According to HLE17, NaNbS2 (sodium niobium sulfide) (P-6m2, No. 187) has a calculated smallest valence-to-conduction band gap at the same k-point of 1.323 eV.

At the r2SCAN+D3(BJ) level, C20H16Br2 (P-1, No. 2) (+1.5% equibiaxial strain in (001), other strain components zero) (remark: doubtful) shows an orientationally averaged effective hole mass (harmonic average) of 5.851 m₀.

According to SG4, intermetallic TiCu3Al (Cmcm, No. 63) has an atomic volume of 12.9 Å³/atom.

According to TM, ScAl5B2N8 (P3m1, No. 156) has an atomic volume of 9.8 Å³/atom.

According to hybrid DFT (HSE06), GaB4As3PSb (P1, No. 1) (under 12 GPa pressure) has an atomic volume of 14.3 Å³/atom.

According to PET-MAD-S 1.6 (machine-learned potential), intermetallic RuPd4Zn5 (P4/mmm, No. 123) has a frequency of the lowest Γ-point optical mode (negative values denote imaginary frequencies) of 60.85 cm⁻¹.

At the DFT (PBEsol) level, intermetallic Nb5W4Mo (P4/mmm, No. 123) shows an E_f of -0.06 eV per atom.

At the hybrid DFT (HSE06) level, In2Ga2NSb3 (P4mm, No. 99) shows a calculated energy gap of 0.00 eV.